MgCuZn2Se4 [I-42m, #121], (1 0 0) surface plane, film 11.2 angstroms in thickness by DFT (PBEsol) -> electron affinity 4.10 eV
NpCl4 [I4_1/amd, #141], (1 1 0) surface plane, film 17.4 angstroms in thickness by r2SCAN meta-GGA (remark: doubtful: the cell isn't fully relaxed) -> largest spin moment on one atom 2.903 μB
ScRh2Si2 [I4/mmm, #139] by PET-OMAD-S (machine-learned potential) -> bulk modulus 166 GPa
LaAlSi2 [P-3m1], (11-20) surface, 4.2 Å film by BEEF-vdW (remark: doubtful: it includes the strain energy of another functional's geometry) -> surface energy 1.03 J/m²
NbAuAl2 [P4/mmm, #123], neutral vacancy on the Al sublattice (VAl), 32-site supercell by r2SCAN meta-GGA -> mean outward shift of the defect site's first shell of neighbours -0.035 Å, largest shift of a host atom 0.084 Å
Ag3AsS4 [I-42m, #121] by PET-OMat-S+D3(BJ) (machine-learned potential) -> shear modulus (Hill average) 11.34 GPa, Young's modulus (Hill average) 32.01 GPa, elastic constant C11 69.25 GPa, elastic constant C12 57.25 GPa, elastic constant C13 54.82 GPa, elastic constant C33 67.37 GPa
MgCd2STe2 [Imm2, #44], (0 1 0) surface plane, film 13.2 angstroms in thickness by HSE06 hybrid DFT -> computed smallest direct gap 2.269 eV
Ti4Mn2FePd [I-4m2, #119] by DFT (PBEsol) -> energy of formation -0.42 eV per atom
Zr5TiN6 [P-3m1, #164], neutral O at an interstitial site (O_i), 36-site supercell by HISS -> density of states within about 0.4 eV of the Fermi level 0.257 states/eV per atom
InAl7N8 [Cm, #8] by r2SCAN meta-GGA -> lattice constant a 10.17 Å, lattice constant b 6.314 Å, lattice constant c 7.463 Å
K4NaLiB2P4 [Cm] by DD-r²SCANH -> computed band gap 3.21 eV
RbIO3 [Pmn2_1, #31], (1 1 0) surface plane, film 10.9 angstroms in thickness by DFT (PBEsol) -> electron affinity 2.87 eV